Computed values

Q: What does RPBE//r2SCAN+rVV10 give for the etch step (*O)2(*SiCl)SiCl + Cl(g) → (*O)2SiCl2 + *SiCl• (Cl• breaking the Si-Si dimer bond; O inserted in two of its back bonds) on Cl-terminated Si(100)-(2×1), one Cl per dimer atom (1.18 nm² cell) (remark: r2SCAN+rVV10 missed its lab check on barriers; a lower path may exist; its electronic state is in doubt; semilocal DFT tends to lower or remove radicals' barriers)?
A: The reverse activation energy is 1.79 eV.

Task: estimate the ωB97M-V//r2SCAN+rVV10 result for the reaction O-Zr(NMe2)3* + H2O → O-Zr(NMe2)2(OH)* + HNMe2 (co-reactant's ligand exchange; following O-H* + Zr(NMe2)4 → O-Zr(NMe2)3* + HNMe2; the grafted Zr is bonded to one O and two OH of the surface) on hydroxylated (0001) surface of hexagonal La2O3 with 10.0 OH groups per nm² (1.20 nm² cell) (remark: r2SCAN+rVV10 missed its lab check on barriers; a higher saddle may lie on the way; the saddle covers only a later part of the step; the saddle covers only part of the step).
Answer: E_a,rev (from adsorbed products) 0.04 eV

Task: estimate the RPBE//r2SCAN+rVV10 result for the etch step (*O)2SiF(OH) + HF(g) + NH3(g) → (*O)SiF2(OH) + *OH + NH3(g) (HF breaking the Si-O back bond, with NH3 as the proton's relay) on amorphous SiO2 surface with an OH density of 4.1 nm⁻² (at a site where one Si atom starts bonded to F at 1.59, O at 1.59, O at 1.61, O at 1.63 Å, 1.45 nm² cell) (remark: r2SCAN+rVV10 missed its lab check on barriers; one patch of a glass that a learned potential made; one site of one small amorphous model; the reference surface relaxed to a lower form; the surface is metastable, as it has a lower form).
Answer: reverse activation barrier relative to the adsorbed products 0.24 eV

Task: estimate the r2SCAN+rVV10 result for the etch step *AsH2 + *AsH → *As + AsH3(g) (AsH3 forming from AsH2 and a neighbouring AsH; once the site has reacted with 3 HBr) on bare GaAs(110) (1.35 nm² cell) (remark: not checked against measurements; the initial surface may have a lower form; the product's form varies between like surfaces).
Answer: E_a,rev (from adsorbed products) 0.16 eV

Q: What does HISS give for a Ge3≡Ge• dangling bond near the SiO2/Ge(001) interface (1.1 Å into the Ge from interface 2, total charge 0, reaction: Ge-H → bare Ge + H in a nearby bond) (remark: one path at one site in one model; the products have a lower arrangement; not checked against measurements)?
A: The reverse activation energy is 0.70 eV and the E_FS − E_IS is 1.60 eV.

Q: What does RPBE give for a Ge dangling bond bonded to two Si atoms and one Ge atom near the interface between SiO2 and fully relaxed Si0.5Ge0.5(001) (0.5 Å into the Si0.5Ge0.5 from interface 2, total charge 0, reaction: Ge-H → bare Ge + H in a nearby bond) (remark: one path at one site in one model; the climb out of an intermediate well exceeds this barrier; more than one step, with one saddle converged; the products have a lower arrangement; the same calculation in HSE06 missed its lab check)?
A: The reverse activation energy is 0.22 eV.

Task: estimate the rev-vdW-DF2//r2SCAN+rVV10 result for the etch step *GeBr2 + HBr(g) → *GeBr2-Br + H (on 1 O) (HBr splitting its H-Br bond; once the site has reacted with 2 HBr) on bare rutile GeO2(110) slab (1.07 nm² cell) (remark: not checked against measurements; other bonds change too; sensitive to the slab's thickness; the product isn't quite the equation's).
Answer: reverse activation energy 0.26 eV

Q: What does RPBE give for a Ge dangling bond (backed by two Ge and one O) near the interface of GeO2 on Ge(001) (0.9 Å into the Ge from interface 1, total charge 0, reaction: Ge• + HF → Ge-F + H) (remark: one path at one site in one model; a route with other bond changes is lower; an end point may not be fully relaxed; the climb out of an intermediate well exceeds this barrier; more than one step, with one saddle converged; the path dips below its end; not checked against measurements)?
A: The reverse activation energy is 0.02 eV.

Task: estimate the r2SCAN+rVV10 result for the etch step *Al + *NH2 + HCl(g) + H2O(g) → *Al-Cl + H2O(g) + NH3(g) (HCl turning NH2 into NH3, with H2O as the proton's relay) on AlN(10-10) with all top-layer Al and N atoms singly terminated by NH2 and H, respectively (0.93 nm² cell) (remark: not checked against measurements; a higher saddle may lie on the way; the saddle covers only a later part of the step; the saddle covers only part of the step).
Answer: E_a,rev (from adsorbed products) 0.83 eV

Q: What does HSE06-D3(BJ)//r2SCAN+rVV10 give for the etch step (*Ge)GeF3 + HF(g) → *GeH + GeF4(g) (HF breaking the last Ge-Ge back bond; once the site has reacted with 2 F2) on Ge(100)-(2×1):F with one F per dimer atom (1.28 nm² cell) (remark: r2SCAN+rVV10 missed its lab check on barriers; may include the relief of strain in an etched pit; other bonds change too)?
A: The E_a,rev (from adsorbed products) is 1.69 eV.